DFT results

## MnPt₂ (Pnma, #62)
r²SCAN results
density of states within about 0.4 eV of the Fermi level: 0.497 states/eV per atom
largest spin moment on one atom: 4.061 μB